Computed values

r2SCAN+rVV10 predicts that the reaction AsH2C(CH3)3(g) → AsHC(CH3)3* + H* (dissociative adsorption; AsHC(CH3)3 goes to the Al atom and H to the As atom) at two bonded surface atoms (bare Al and bare As) on clean AlAs (110) facet (in-plane supercell area 1.36 nm²) has a length of the new As-Al bond in the product of 2.47 Å and a length of the new H-As bond in the product of 1.51 Å.